Computed values

CdReCO6 (P-1) by GLLB-SC -> theoretical excess of the least direct gap over the band gap in GLLB-SC 0.08 eV
IrKTe2 (P-3m1) by GLLB-SC -> theoretical excess of the least direct gap over the band gap in GLLB-SC 0.26 eV